Fe3In4 [C2/m, #12]
functional: r²SCAN
net magnetic moment μ: 1.07 μB per atom

Fe7Ni2, (0001) film, about 7 Å thick ({111} on the underlying cubic axes)
functional: PBEsol
net magnetic moment μ: 2.19 μB per atom

AlCrSe3 [P21/m, #11], two-dimensional structure, 1 layer
functional: revTPSS
net magnetic moment μ: 0.60 μB per atom

F6FeLiRa [P312, #149]
functional: PBEsol
net magnetic moment μ: 0.56 μB per atom

FePt2 [I41/amd, #141]
functional: LDA
net magnetic moment μ: 1.19 μB per atom

FeMnNiPd(11-20) surface [P3m1, #156], 6.4 Å film
functional: r²SCAN
net magnetic moment μ: 2.00 μB per atom

RhCoPt2 [R-3m]
functional: LDA
net magnetic moment μ: 0.54 μB per atom

Ni(110) surface [Fm-3m, #225], 6.1 Å film
functional: PBEsol
net magnetic moment μ: 0.68 μB per atom

Fe2La3N3P2(100) surface [I4/mmm, #139], 5.6 Å film
functional: PBEsol
net magnetic moment μ: 0.27 μB per atom

Ge6MoV2(001) surface [C222, #21], 19.7 Å film
functional: HSE12s
net magnetic moment μ: 0.41 μB per atom

O6Ti2V(100) surface [Pnnm, #58], 9.3 Å film
functional: HSE06
net magnetic moment μ: 0.11 μB per atom

Co2Se3, (0001) thin film, about 10 Å thick, with Fe for the outermost Co
functional: rVV10
net magnetic moment μ: 0.11 μB per atom

FeNi4Pt4 [I4/mmm, #139]
functional: WC
net magnetic moment μ: 0.79 μB per atom

Cu2Ni3Ru2 [R-3m, #166]
functional: r²SCAN
net magnetic moment μ: 0.30 μB per atom

CaIr2O6(11-20) surface [P-31m, #162], 10.5 Å film
functional: r²SCAN
net magnetic moment μ: 0.23 μB per atom

FeCo4 [I4/m], (100) surface, 9.4 Å film
functional: PBEsol
net magnetic moment μ: 1.90 μB per atom

AlCr4Te8(001) surface [F-43m, #216], 16.6 Å film
functional: PBEsol
net magnetic moment μ: 0.84 μB per atom

FePdTe4 [P2/m, #10]
functional: HSEsol
net magnetic moment μ: 0.19 μB per atom

BaIrOPtS5 [P1, #1]
functional: r²SCAN
net magnetic moment μ: 0.11 μB per atom

Br3CsMn [P63/mmc, #194]
functional: SOGGA
remark: not the ground state
net magnetic moment μ: 1.00 μB per atom

NbCo2Te3 [P21/m], sheet, 1 layer
functional: LDA
net magnetic moment μ: 0.33 μB per atom

Al3Fe4Si [P4/mmm, #123]
functional: PBEsol
net magnetic moment μ: 0.22 μB per atom

Co5Hf4Y(101) surface [P4/mmm, #123], 9.2 Å film
functional: HSE06
net magnetic moment μ: 0.43 μB per atom

CoFe5Pd2Pt2 [Pmm2, #25]
functional: HSE06
net magnetic moment μ: 1.98 μB per atom